Simulation summary

According to PBEsol, CuAl3 (space group P63/mmc) (on the lattice of RhAl3) has a reflectance at 589 nm of 87.84 %, a refractive index at 589 nm of 1.296, an extinction coefficient at 589 nm of 6.113, a refractive index at 193 nm of 0.475 and an extinction coefficient at 193 nm of 2.121.
At the PET-MAD-S 1.6 (machine-learned potential) level, Au2CdSiS3Te (space group Cm) shows an energy of formation of -0.35 eV per atom.
At the MS-PBEl level, NiTa2Br12 (space group P-1) (remark: doubtful: it includes the strain energy of another functional's geometry) shows an energy of formation of -0.73 eV per atom.
According to LDA, CsKHgPb (space group Ama2) (remark: doubtful: it includes the strain energy of another functional's geometry) has an energy of formation of -0.26 eV per atom.
At the LDA level, CTe2 (carbon ditelluride) (space group Pbcn) (remark: doubtful) shows a mean electron mass of 0.82 electron masses.
According to PBEsol, HfPdNiAl (space group P63mc) has a volume of 15.3 Å³ per atom.
At the r2SCAN level, CuIrAl10 (space group Pmmm) (+6.75% shear strain between [010] and [001]) shows a density of states within about 0.4 eV of the Fermi level of 0.315 states/eV per atom, an energy relative to the unstrained cell of 9.378 meV/atom and a shear stress of 3.062 GPa.
According to rev-vdW-DF2, InScCl6 (space group C2) has a computed band gap of 3.19 eV.
According to rigid-ion Morse (force field), BaFe4O7 (space group P63/m) (+0.75% uniaxial strain along [1-100]) (remark: not the ground state) has an energy relative to the unstrained cell of 0.311 meV/atom and a uniaxial stress, positive in tension of 1.046 GPa.
At the vdW-DF2 level, ZnFe2Se4 (space group C2/m) shows an energy of formation of -0.20 eV per atom.
According to r2SCAN, ordered Ba0.5Sr0.5Mn2O4 (space group P-31m) has a net moment of 1.14 μB per atom.
According to r2SCAN+D3(BJ), ZrNb2WSe8 (space group Pmm2) has an energy of formation of -0.95 eV per atom.
According to vdW-DF-cx, GeBiS (space group C2/m) (on the lattice of GeSbS) has a density of states within about 0.2 eV of the Fermi level of 0.168 states/eV per atom.
At the GAM level, AuAg2Sn4 (space group C2/m) (+3% biaxial strain in the (001) plane) shows a density of states within about 0.2 eV of the Fermi level of 0.426 states/eV per atom.
According to vdW-DF-cx, Mn8O (space group Fm-3m) (remark: doubtful) has a net moment of 0.08 μB per atom.
At the GAM level, SrCaCoMoO6 (space group P4/n) (remark: doubtful: it includes the strain energy of another functional's geometry) shows an energy relative to the I-4 order of 1.224 meV/atom.